According to DFT-LDA, Al3B3Sb4As2 (P3m1) has a density of states within about 0.4 eV of the Fermi energy of 0.113 states/eV per atom.
At the GGA-PBEsol level, MnNi2Sb (P4/mmm, #123) (remark: doubtful: it relaxed to a cell whose proportions differ from the given one's by over 8%) shows a density of states within about 0.4 eV of the Fermi energy of 0.677 states/eV per atom and a maximum local spin moment of 3.050 μB.
According to r²SCAN, GaB5P6 (P3m1, #156) has a density of states within about 0.4 eV of the Fermi energy of 0.075 states/eV per atom.
According to r²SCAN, Mg2GdAg (I4/mmm, #139) has a density of states within about 0.4 eV of the Fermi energy of 0.448 states/eV per atom and a maximum local spin moment of 7.467 μB.
At the rMS-RPBEl level, IrCo3Ni4Ge4 (P3m1) shows a density of states within about 0.4 eV of the Fermi energy of 0.608 states/eV per atom, a spin polarisation near the Fermi level of -19.48 % and a maximum local spin moment of 1.343 μB.
At the DFT-LDA level, MoRu12 (Im-3) shows a density of states within about 0.4 eV of the Fermi energy of 1.123 states/eV per atom.
According to GGA-PBEsol, Sn8GePb7 (P-4, #81) has a density of states within about 0.4 eV of the Fermi energy of 0.206 states/eV per atom.
According to GGA-PBEsol, NbMnSe5 (P21/m) (remark: not the ground state) has a density of states within about 0.4 eV of the Fermi energy of 0.340 states/eV per atom, a spin polarisation near the Fermi level of 50.55 % and a maximum local spin moment of 3.795 μB.
According to GGA-PBEsol, AgCuZnSnTe4 (Ama2, #40) has a density of states within about 0.4 eV of the Fermi energy of 0.283 states/eV per atom and a relative energy vs. I-4 ordering of 21.61 meV per atom.
According to rVV10, Ta5V3N8 (Amm2, #38) has a density of states within about 0.4 eV of the Fermi energy of 0.271 states/eV per atom.
At the GGA-PBEsol level, Ti2TaMoC3 (P-1, #2) (P-1 order with 60% unlike pairs) shows a density of states within about 0.4 eV of the Fermi energy of 0.417 states/eV per atom and an energy relative to the P-1 ordering with 80% unlike pairs of -4.320 meV per atom.
According to WC, Nb2WO8 (Cm, #8) has a density of states within about 0.4 eV of the Fermi energy of 0.055 states/eV per atom.
According to r²SCAN, Au3Ag4Ni2In3 (P3m1) has a density of states within about 0.4 eV of the Fermi energy of 0.470 states/eV per atom.
According to rVV10, C8H7Cl4N2O2 (P21/m) (at 3 GPa) has a density of states within about 0.4 eV of the Fermi energy of 0.044 states/eV per atom.
According to OFR2, E-phase TiNiSi (+1% uniaxial strain along [100]) has a density of states within about 0.4 eV of the Fermi energy of 0.520 states/eV per atom.
At the r2SCAN+SOC level, MgAgAs-type ErPtSb shows a density of states within about 0.4 eV of the Fermi energy of 1.260 states/eV per atom, a maximum local spin moment of 2.793 μB and a largest absolute orbital contribution to an atom's magnetic moment of 1.043 μB.